formula & symmetry & system & functional & remark & result \\
\hline
cubic GaAs & - & Ga–O complex (Ga_{As}–O_{As}), charge -1, Cs symmetry, atom: the defect's O, with 3 Ga as neighbours & r²SCAN & - & largest principal self-force constant with all other atoms frozen 8.39 eV/Å²; middle eigenvalue of the on-site force-constant matrix with all other atoms held fixed 8.08 eV/Å²; lowest eigenvalue of the single-atom Hessian (all other atoms frozen) 3.62 eV/Å² \\
2H-MoS2 & P63/mmc & N–vacancy complex (N_{S}–V_{S}), 2H polytype, at the measured lattice, charge 0, Cs but nearly C3v symmetry, atom: the defect's N, with 3 Mo as neighbours & r²SCAN & - & largest principal self-force constant with all other atoms frozen 23.0 eV/Å²; middle eigenvalue of the on-site force-constant matrix with all other atoms held fixed 22.5 eV/Å²; lowest eigenvalue of the single-atom Hessian (all other atoms frozen) 9.15 eV/Å² \\
wurtzite ZnO & - & Al–Mg complex (Al_{Zn}–Mg_{Zn}), charge +1, Cs symmetry, atom: the defect's Al, with 4 O as neighbours & r²SCAN & - & largest principal self-force constant with all other atoms frozen 25.5 eV/Å²; middle eigenvalue of the on-site force-constant matrix with all other atoms held fixed 25.3 eV/Å²; lowest eigenvalue of the single-atom Hessian (all other atoms frozen) 23.9 eV/Å² \\
zinc-blende AlAs & F-43m & Be on Al's site next to O on As's site, charge 0, C3v symmetry, atom: the defect's O, with 3 Al as neighbours & r²SCAN & - & largest principal self-force constant with all other atoms frozen 10.4 eV/Å²; middle eigenvalue of the on-site force-constant matrix with all other atoms held fixed 10.4 eV/Å²; lowest eigenvalue of the single-atom Hessian (all other atoms frozen) 5.79 eV/Å² \\
3C-SiC & - & N–H complex (N_{C}–H_{i}), 3C polytype, charge 0, C2v symmetry, atom: the defect's N, with 4 Si and 1 H as neighbours & r²SCAN & - & largest principal self-force constant with all other atoms frozen 21.3 eV/Å²; middle eigenvalue of the on-site force-constant matrix with all other atoms held fixed 21.1 eV/Å²; lowest eigenvalue of the single-atom Hessian (all other atoms frozen) 16.1 eV/Å² \\
c-Si & - & Al–Cr complex (Al_{Si}–Cr_{i}), charge 0, C3v symmetry, atom: the defect's Al, with 4 Si and 1 Cr as neighbours & r²SCAN & - & largest principal self-force constant with all other atoms frozen 18.8 eV/Å²; middle eigenvalue of the on-site force-constant matrix with all other atoms held fixed 7.67 eV/Å²; lowest eigenvalue of the single-atom Hessian (all other atoms frozen) 7.50 eV/Å² \\
ordered Hf0.5Zr0.5O2 & Pc & Al–C complex (Al_{Zr}–C_{O}), polar orthorhombic phase, Hf and Zr in alternate (001) planes, charge +3, at a 3-fold site of O, C1 symmetry, atom: the defect's C, with 2 O and 1 Al as neighbours & r²SCAN & - & largest principal self-force constant with all other atoms frozen 56.1 eV/Å²; middle eigenvalue of the on-site force-constant matrix with all other atoms held fixed 48.5 eV/Å²; lowest eigenvalue of the single-atom Hessian (all other atoms frozen) 11.9 eV/Å² \\
hexagonal GaN & - & F–Fe complex (F_{N}–Fe_{Ga}), charge +2, Cs symmetry, atom: the defect's F, with 1 Fe and 3 Ga as neighbours & r²SCAN & - & largest principal self-force constant with all other atoms frozen 5.53 eV/Å²; middle eigenvalue of the on-site force-constant matrix with all other atoms held fixed 3.71 eV/Å²; lowest eigenvalue of the single-atom Hessian (all other atoms frozen) 3.43 eV/Å² \\
2H-AlN & - & Ga–O complex (Ga_{Al}–O_{N}), charge -1, C1 but nearly Cs symmetry, atom: the defect's O, with 3 Al as neighbours & r²SCAN & - & largest principal self-force constant with all other atoms frozen 26.1 eV/Å²; middle eigenvalue of the on-site force-constant matrix with all other atoms held fixed 20.2 eV/Å²; lowest eigenvalue of the single-atom Hessian (all other atoms frozen) 8.30 eV/Å² \\
zinc-blende ZnTe & - & Al–vacancy complex (Al_{Zn}–V_{Te}), charge +1, Cs symmetry, atom: the defect's Al, with 1 Zn and 3 Te as neighbours & r²SCAN & the structure may be metastable in r2SCAN & largest principal self-force constant with all other atoms frozen 6.55 eV/Å²; middle eigenvalue of the on-site force-constant matrix with all other atoms held fixed 6.52 eV/Å²; lowest eigenvalue of the single-atom Hessian (all other atoms frozen) 4.80 eV/Å² \\
baddeleyite-type HfO2 & - & Nb–H complex (Nb_{Hf}–H_{i}), charge -1, C1 symmetry, atom: the defect's H, with 1 Nb, 3 O and 1 Hf as neighbours & r²SCAN & - & largest principal self-force constant with all other atoms frozen 11.4 eV/Å²; middle eigenvalue of the on-site force-constant matrix with all other atoms held fixed 5.52 eV/Å²; lowest eigenvalue of the single-atom Hessian (all other atoms frozen) 3.13 eV/Å²; H − D isotopic difference in harmonic zero-point vibrational energy (ZPVE) 70 meV \\
BN & F-43m & C on B's site next to O on N's site, charge 0, C3v symmetry, atom: the defect's C, with 3 N as neighbours & r²SCAN & - & largest principal self-force constant with all other atoms frozen 46.0 eV/Å²; middle eigenvalue of the on-site force-constant matrix with all other atoms held fixed 45.7 eV/Å²; lowest eigenvalue of the single-atom Hessian (all other atoms frozen) 11.4 eV/Å² \\
diamond-cubic Ge & Fd-3m & F–F complex (F_{i}–F_{i}), at the measured lattice, charge 0, C2h symmetry, atom: the other of the defect's two F, with 2 Ge and 1 F as neighbours & r²SCAN & the cell may be too small & largest principal self-force constant with all other atoms frozen 7.94 eV/Å²; middle eigenvalue of the on-site force-constant matrix with all other atoms held fixed 7.68 eV/Å²; lowest eigenvalue of the single-atom Hessian (all other atoms frozen) 1.02 eV/Å² \\
2H-WSe2 & - & Cl–H complex (Cl_{Se}–H_{i}), 2H polytype, at the measured lattice, charge -1, Cs symmetry, atom: the defect's H, with 2 W and 1 Cl as neighbours & r²SCAN & - & largest principal self-force constant with all other atoms frozen 7.09 eV/Å²; middle eigenvalue of the on-site force-constant matrix with all other atoms held fixed 6.04 eV/Å²; lowest eigenvalue of the single-atom Hessian (all other atoms frozen) 2.47 eV/Å²; H − D isotopic difference in harmonic zero-point vibrational energy (ZPVE) 63 meV \\
cubic Y2O3 & - & Al–Al complex (Al_{Y}–Al_{Y}), charge 0, C1 symmetry, atom: the defect's Al with the longer distance to its nearest O, with 5 O as neighbours & r²SCAN & the structure may be metastable in r2SCAN & largest principal self-force constant with all other atoms frozen 18.8 eV/Å²; middle eigenvalue of the on-site force-constant matrix with all other atoms held fixed 15.8 eV/Å²; lowest eigenvalue of the single-atom Hessian (all other atoms frozen) 9.57 eV/Å² \\
alpha-Al2O3 & R-3c & C on Al's site next to Y on Al's site, charge -1, C1 symmetry, atom: the defect's C, with 3 O and 1 Al as neighbours & r²SCAN & the structure may be metastable in r2SCAN & largest principal self-force constant with all other atoms frozen 36.0 eV/Å²; middle eigenvalue of the on-site force-constant matrix with all other atoms held fixed 26.3 eV/Å²; lowest eigenvalue of the single-atom Hessian (all other atoms frozen) 22.0 eV/Å² \\